DFT results

* 2Ha-tantalum diselenide, Sb on the Se site, Sb doping level: 25%: LDA N(E) within ~0.4 eV of EF 0.577 states/eV per atom